DFT results

SnO, two-dimensional structure, +1% biaxial strain in its plane; GGA-PBEsol (remark: without LO-TO splitting); highest Γ-point phonon frequency 513 cm⁻¹